Calculated properties

r2SCAN meta-GGA run on Gd-Pd compound Gd3Pd4 (R-3, No. 148) finished: bulk modulus K = 96 GPa